* ordered Sn0.1Si0.4Ge0.5 in I-4, #82: AM05 hole mass (harmonic mean over directions) 0.123 m_e
* Ti3CN2 in P-3m1, #164, biaxial ε∥ = +1%, (11-20) plane: DFT-PBE volume 9.9 Å³ per atom
* gallium telluride (GaTe), nanosheet: HSE06@PBE electron affinity 3.64 eV
* ordered In0.75Ga0.25Te, nanosheet, in-plane εxx = εyy = +3%: BLYP calculated band gap 0.82 eV